L12 FePt$_3$ [Pm-3m, No. 221]; r2SCAN + SOC; magnetic anisotropy constant: 0.45 MJ/m³; magnetic anisotropy energy: 0.16 meV per magnetic atom; vs experiment: FePt3 (chemically disordered, Fm-3m): magnetic anisotropy constant 0.006 MJ/m³ (film, uniaxial Ku, disordered by ion irradiation)
LaBi$_3$Cr$_4$O$_{12}$ [Pm, No. 6]; r2SCAN + SOC; magnetic anisotropy constant: 0.0015 MJ/m³; magnetic anisotropy energy: 0.0006 meV per magnetic atom
BaCoO$_2$Br [Cmcm, No. 63]; r2SCAN + SOC; magnetic anisotropy constant: 0.031 MJ/m³; magnetic anisotropy energy: 0.022 meV per magnetic atom
FeCrF$_6$ [R-3, No. 148]; r2SCAN + SOC; magnetic anisotropy constant: -0.11 MJ/m³; magnetic anisotropy energy: -0.032 meV per magnetic atom
CoRuRh6 [P4/mmm]; r2SCAN + SOC; magnetic anisotropy constant: 0.039 MJ/m³; magnetic anisotropy energy: 0.026 meV per magnetic atom
Li$_5$MoBr$_8$ [Cmmm, No. 65]; r2SCAN + SOC; magnetic anisotropy constant: 0.0037 MJ/m³; magnetic anisotropy energy: 0.0076 meV per magnetic atom
Ni5RuPt4 [P4/mmm]; r2SCAN + SOC; magnetic anisotropy constant: -0.051 MJ/m³; magnetic anisotropy energy: -0.014 meV per magnetic atom
SrScNi$_{10}$ [Pmmm, No. 47]; r2SCAN + SOC; magnetic anisotropy constant: 0.60 MJ/m³; magnetic anisotropy energy: 0.060 meV per magnetic atom; magnetic anisotropy field: 4.8 T; magnetic hardness parameter: 2.77; bound on the energy product: 19 kJ/m³